DFT results

harmonic transition-state theory on optB88-vdW//rev-vdW-DF2 gives the reaction Si2H6* → 2 SiH3* on Rh(111) precovered with 2.5 Me-amd per nm² (1.57 nm² cell, Me-amd: N,N'-dimethylacetamidinate) (remark: the same calculation in rev-vdW-DF2 missed its lab check on clean surfaces' barriers; a bond is so stretched that an adsorbate may be little more than its pieces; the path may rise further; only an estimate, as no saddle converged; further bonds break past the saddle) a log10 of the backward rate constant in s⁻¹ (300 °C, per site at unit coverages) of -22.5.
harmonic transition-state theory on r2SCAN+rVV10//rev-vdW-DF2 gives the reaction SiH3Cl* → SiH3* + Cl* on Si-terminated tetragonal MoSi2(112) precovered with 3.6 (Cp) per nm² (1.65 nm² surface supercell) (remark: the same calculation in rev-vdW-DF2 missed its lab check on clean surfaces' barriers; the layer rearranges into a higher form than its reference, and a lower one may exist; the barrier may be too high, as the path starts above the reactants' lowest state; the search may have missed a lower arrangement of the layer) a log10 of the backward rate constant in s⁻¹ (300 °C, per site at unit coverages) of -2.8.
harmonic transition-state theory on RPBE//rev-vdW-DF2 gives CH3OH* + Cl* → CH3O* + HCl* over Mo(110) at an Cl precoverage of 5.3 per nm² (1.12 nm² surface supercell) (remark: an adsorbed state may be short-lived; the layer rearranges into a higher form than its reference, and a lower one may exist) a log10 of the backward rate constant in s⁻¹ (300 °C, per site at unit coverages) of 12.2.
harmonic transition-state theory on r2SCAN+rVV10//rev-vdW-DF2 gives the reaction Ni(Cp)* → Ni(cyclo[CCHCHCHCH])* + H* on Ni-terminated δ-Ni2Si(100) (axes b < a < c) (remark: the same calculation in rev-vdW-DF2 missed its lab check on barriers; an adsorbate's ring lies on the surface, and has nearly left its metal) a log10 of the backward rate constant in s⁻¹ (300 °C, per site at unit coverages) of 11.2.
harmonic transition-state theory on optB88-vdW//rev-vdW-DF2 gives O2* → 2 O* on Ru(10-15) with 2.4 nm⁻² of preadsorbed Me-amd (1.69 nm² cell, Me-amd: N,N'-dimethylacetamidinate) (remark: the same calculation in rev-vdW-DF2 missed its lab check on clean surfaces' barriers) a log10 of the backward rate constant in s⁻¹ (300 °C, per site at unit coverages) of -17.6.
harmonic transition-state theory on rev-vdW-DF2 gives the Ir(cod)(Cp)* → Ir(cyclo-CCH2CH2CHCHCH2CH2CH)(Cp)* + H* step on Ir(211) (cod: 1,5-cyclooctadiene) (remark: this method missed its lab check on barriers; the barrier may be far too high, as the path may not begin at the reactant's lowest pose) a log10 of the backward rate constant in s⁻¹ (300 °C, per site at unit coverages) of -8.5.
harmonic transition-state theory on rev-vdW-DF2 gives SiH4* → SiH3* + H* on Co/Si-terminated CoSi2(110) (remark: this method missed its lab check on barriers; it probably has a faster way to split; no saddle, as the path falls straight to the products; a reactant or product has no intact minimum) a log10 of the backward rate constant in s⁻¹ (300 °C, per site at unit coverages) of 5.6.
harmonic transition-state theory on r2SCAN+rVV10//rev-vdW-DF2 predicts that CCC(ads) → C2(ads) + C(ads) on Ni(111) (remark: the same calculation in rev-vdW-DF2 missed its lab check on barriers; the surface itself rearranges; a lower minimum than the products' lies just after the saddle) has a log10 of the backward rate constant in s⁻¹ (300 °C, per site at unit coverages) of 1.7.